Simulation summary

1. monoclinic HfO₂ in No. 14, defect pair of O-site N and Hf-site Zr, O site (4 × Hf, 2.14–2.25 Å), q = -1: DFT-r2SCAN (remark: such values missed their lab check, which had only other elements; the frozen core may make Hf's shifts 10 to 20% too large) Hf 4f binding energy shift from the defect-free crystal in the initial-state approximation, for one atom 2.6 Å from the defect centre (lower value of 2 site types at this distance) -0.53 eV, initial-state Hf 4f core-level binding energy shift relative to the pristine crystal for an atom 2.6 Å from the defect center (higher value of 2 inequivalent site types at that distance) -0.43 eV, Hf 4f binding energy shift relative to defect-free bulk in the initial-state approximation (single atom 2.7 Å from the defect centre) -0.53 eV, Hf 4f binding energy shift relative to defect-free bulk in the initial-state approximation (single atom 4.1 Å from the defect centre) -0.28 eV
2. B on the Zn site at the 180° domain boundary on the (21-30) plane in wurtzite ZnO, kinked IDB*, kink spacing 2½ cells, migrating by kink motion, charge state +1, one defect per 89 Å² of wall: r²SCAN on r²SCAN+rVV10 geometries (remark: not checked against measurements; uncorrected for its images' field, which can attract the wall) defect–wall interaction energy, with attraction counted as positive 0.196 eV, absolute value of the defect energy difference between the two domains 0.000 eV
3. wurtzite CdS in No. 186, Cd-site Re: DD-RSH-CAM distance between Re and its nearest neighbor S in the +3 charge state 2.22 Å, Re off-site displacement, q = +3 0.02 Å, distance between Re and its nearest neighbor S in the +2 charge state 2.25 Å, Re off-site displacement, q = +2 0.02 Å, distance between Re and its nearest neighbor S in the 0 charge state 2.48 Å, Re off-site displacement, q = 0 0.04 Å
4. bilayer of a-HfO₂ on top of a-InGaZnO₄, O atom (bonded to 1 H at 0.97 Å, 1 Ga at 1.81 Å and 1 Zn at 2.05 Å; bonded to the added H; 5.9 Å into the amorphous InGaZnO4 from the interface) at an O vacancy with added 2 H (charge +4; 5.5 Å into the amorphous InGaZnO4 from the interface) in a stack: HSE06 ΔSCF (remark: atoms' shifts narrowly missed their lab check; one small model of the interface; includes a wider rearrangement of the stack; atoms move off their sites; the passivant doesn't stay bonded at the defect) O 1s core-level shift (CLS) referenced to the same atom in the defect-free cell 2.08 eV
5. RuSi in Pm-3m, interstitial C next to a vacancy of Ru: DFT-r2SCAN (remark: not checked against measurements) relative formation energy of C (most stable site = 0) under extreme Ru-rich conditions, at which a native defect forms at no energy cost 0.54 eV, relative formation energy of C (most stable site = 0) under extreme Si-rich conditions, at which a native defect forms at no energy cost 0.00 eV, relative formation energy of C (most stable site = 0) at chemical potentials midway between the two limits 0.00 eV
6. α-cristobalite SiO₂(101) slab with 4.9 single Si–OH groups per square nanometer of surface, reaction O-Ge(OEt)3* + H2O → O-Ge(OH)(OEt)2* + EtOH (co-reactant's ligand exchange; following O-H* + Ge(OEt)4 → O-Ge(OEt)3* + EtOH; the grafted Ge is bonded to one O of the surface), simulation box cross-sectional area: 1.63 nm2: transition-state theory on HSE06-D3(BJ)//r²SCAN+rVV10 with a CCSD(T) cluster correction (remark: r2SCAN+rVV10 missed its lab check on barriers; a higher saddle may lie on the way) base-10 logarithm of the forward reaction rate constant (s⁻¹) from the adsorbed complex at 300 °C 2.3, base-10 logarithm of the forward reaction rate constant (s⁻¹) from the adsorbed complex at 400 °C 3.6
7. amorphous In-Zn oxide (In:Zn = 5:1), O atom (neighbours In at 2.05 Å (which has 5 O), In at 2.06 Å (5 O), In at 2.13 Å (6 O)), defect-free, quenched sample 3, 1 eV broadening, energy scale calibrated to ZnO's measured peak: r²SCAN with half a core hole (remark: such values missed their lab check; a learned potential made the glass) oxygen K-edge XAS onset (0.25 Mb cross-section threshold) 530.83 eV, centroid energy of the O K-edge absorption spectrum between 528 and 548 eV 538.65 eV, energy of the 1st of 3 peaks in the oxygen K-edge X-ray absorption spectrum 533.0 eV, energy of the 2nd of 3 maxima in the oxygen K-edge X-ray absorption spectrum 535.4 eV, energy position of peak 3 of 3 in the O K-edge absorption spectrum 545.5 eV
8. amorphous Al2O3 on monolayer MoS2, O atom (bonded to 2 Al at 1.71 to 1.72 Å with an angle of 116°; 0.0 Å from the defect's centre; 1.1 Å into the amorphous Al2O3 from the interface) at an O dangling bond (backed by two Al) (charge -1; 1.1 Å into the amorphous Al2O3 from the interface) in a stack: PBEsol ΔSCF on HSE06+D3(BJ) geometries (remark: atoms' shifts narrowly missed their lab check; one small model of the interface; includes a wider rearrangement of the stack) O 1s final-state shift, referenced to the mean peak position in the interior of the pristine amorphous Al₂O₃ -0.45 eV